DFT results

According to r2SCAN+rVV10, a free-standing HfO2 slab (parent phase: antipolar orthorhombic Pbca, orientation: (100), cation layers: 6) (indexing cell 10.0 Å × 5.2 Å × 5.0 Å, H2O uptake of 1 per 26 Å² per side) (remark: not checked against measurements) has an ECoN in cation layer 1 from the surface (mean of both sides) of 6.1, an ECoN in cation layer 2 from the surface (mean of both sides) of 6.9 and an ECoN in cation layer 3 from the surface (mean of both sides) of 6.9. According to r2SCAN+rVV10, a freestanding Hf0.5Zr0.5O2 membrane with (001) faces and 4 cation layers, derived from the tetragonal P42/nmc polymorph (hkl for a 3.6 × 3.6 × 5.2 Å cell, Hf/Zr planes alternating, 2 × (O → 2 F) per face per 26 Å²) (remark: not checked against measurements; the film left that phase as it relaxed, and what it became depends on the search) has an ECoN in cation layer 1 from the surface (mean of both sides) of 7.6 and an ECoN in cation layer 2 from the surface (mean of both sides) of 6.9. According to r2SCAN+rVV10, a free-standing (110) film of 8 cation layers cut from polar orthorhombic (Pca21) ZrO2 (polar axis c, at +3% biaxial strain, bare) (remark: not checked against measurements) has an ECoN in cation layer 1 from the surface (mean of both sides) of 5.0, an ECoN in cation layer 2 from the surface (mean of both sides) of 6.3, an ECoN in cation layer 3 from the surface (mean of both sides) of 6.6 and an ECoN in cation layer 4 from the surface (mean of both sides) of 6.5. According to r2SCAN+rVV10, a freestanding Ga2O3 membrane with (010) faces and 7 cation layers, taken from the β polymorph (C2/m) (pristine surface, indexed using lattice parameters 12.2, 3.0 and 5.8 Å) (remark: not checked against measurements; it may have no barrier to the lower form; only metastable) has an ECN of cation layer 1 from the higher-vacuum-level face of 3.6, an ECN of cation layer 2 from the higher-vacuum-level face of 4.4, an ECN of cation layer 3 from the higher-vacuum-level face of 4.8, an ECN of cation layer 4 from the higher-vacuum-level face of 4.9, an ECN of cation layer 5 from the higher-vacuum-level face of 4.9 and an ECN of cation layer 6 from the higher-vacuum-level face of 4.7.